First-principles data

Crystal & Space group & Functional & Remark & Directional harmonic mean hole mass ⟨1/mh*⟩⁻¹ [m_0] \\
\hline
Ca₂Cs₂H₂ClF₃ & Fmmm & MS0 & - & 1.097 \\
ordered SnS₀.₅Se₁.₅ & Pmn2₁ & rev-vdW-DF2 & doubtful & 1.053 \\
InSnBr3 & R-3 & PBEsol+SOC & - & 0.564 \\
ordered Cs₁.₅K₀.₂₅Na₀.₂₅S & I4̄2m & DFT-r2SCAN & - & 2.235 \\
MgPbSSe & P-6m2 & DFT-r2SCAN & - & 0.345 \\
ordered Cd₀.₇₅Zn₀.₂₅S₀.₂₅Te₀.₇₅ & R3m & DFT-r2SCAN & - & 0.231 \\
ordered Mg₀.₃₇₅Zn₀.₆₂₅O & Pm & mBJ & - & 1.305 \\
Bi₂CdCa₂ & Cmc2₁ & DFT-r2SCAN & - & 0.103 \\